- magnesium silicon arsenide in Pmc2<sub>1</sub>, No. 26: DFT (r2SCAN) magnetic moment per atom 0.0 Bohr magnetons per atom
- BeCN<sub>2</sub> in P-3c1, No. 165: DFT (r2SCAN) magnetic moment per atom 0.0 Bohr magnetons per atom
- Ti<sub>2</sub>Be<sub>4</sub>Sr<sub>9</sub>BaN<sub>12</sub> in P2<sub>1</sub>/m, No. 11: DFT (r2SCAN) magnetic moment per atom 0.0 Bohr magnetons per atom
- Mg2SnS4 in Cmmm: r2SCAN+rVV10 magnetic moment per atom 0.0 Bohr magnetons per atom
- Tl<sub>2</sub>CaC<sub>2</sub>N<sub>4</sub> in P-3m1, No. 164: r2SCAN+rVV10 magnetic moment per atom 0.0 Bohr magnetons per atom
- MoCrO<sub>3</sub> in R-3, No. 148: r2SCAN+U magnetic moment per atom 0.0 Bohr magnetons per atom
- Nb<sub>8</sub>PbO<sub>21</sub> in P2/c, No. 13: DFT (r2SCAN) magnetic moment per atom 0.0 Bohr magnetons per atom
- Ga<sub>9</sub>Sb<sub>2</sub>IO<sub>20</sub>F<sub>4</sub> in C2/m, No. 12: optB86b-vdW magnetic moment per atom 0.0 Bohr magnetons per atom
- Cu<sub>2</sub>Pd<sub>2</sub>Er<sub>5</sub> in I4/mmm, No. 139: DFT (r2SCAN) (remark: 4f moments left out) magnetic moment per atom 0.0 Bohr magnetons per atom
- Sc<sub>2</sub>Sr<sub>3</sub>O<sub>5</sub>F<sub>2</sub> in I4/mmm, No. 139: hybrid DFT (HSE06) magnetic moment per atom 0.0 Bohr magnetons per atom
- TaMg<sub>2</sub>Ag<sub>3</sub>O<sub>6</sub> in P6<sub>3</sub>/mcm, No. 193: DFT (r2SCAN) magnetic moment per atom 0.0 Bohr magnetons per atom
- scandium monosilicate in C2/c, No. 15: hybrid DFT (HSE06) magnetic moment per atom 0.0 Bohr magnetons per atom